{"compound": "Ca3Ni7Pt2", "space_group": "#166", "method": "DFT (r2SCAN)", "theoretical E_gap with SO coupling [eV]": 0.00}
{"compound": "BaPd2Sn3", "space_group": "#12", "method": "DFT (r2SCAN)", "theoretical E_gap with SO coupling [eV]": 0.00}
{"compound": "MgIn2Bi", "space_group": "#123", "method": "r2SCAN+rVV10", "theoretical E_gap with SO coupling [eV]": 0.00}
{"compound": "Sr2CaSnN", "space_group": "#123", "method": "r2SCAN+rVV10", "theoretical E_gap with SO coupling [eV]": 0.00}
{"compound": "Au4InBi", "space_group": "#63", "method": "hybrid DFT (HSE06)", "theoretical E_gap with SO coupling [eV]": 0.00}
{"compound": "Sc5Au4Al", "space_group": "#123", "method": "DFT (r2SCAN)", "theoretical E_gap with SO coupling [eV]": 0.00}
{"compound": "Ni2PtZn", "space_group": "#119", "method": "DFT (r2SCAN)", "theoretical E_gap with SO coupling [eV]": 0.00}
{"compound": "YRhSn", "space_group": "#62", "method": "DFT (r2SCAN)", "theoretical E_gap with SO coupling [eV]": 0.00}
{"compound": "HfZrZn3", "space_group": "#63", "method": "DFT (r2SCAN)", "theoretical E_gap with SO coupling [eV]": 0.00}
{"compound": "La2Cu4AuSn3", "space_group": "#115", "method": "DFT (r2SCAN)", "theoretical E_gap with SO coupling [eV]": 0.00}
{"compound": "ScZr2Sb2", "space_group": "#127", "method": "DFT (r2SCAN)", "theoretical E_gap with SO coupling [eV]": 0.00}
{"compound": "Ba3Te2", "space_group": "#166", "method": "r2SCAN+rVV10", "theoretical E_gap with SO coupling [eV]": 0.00}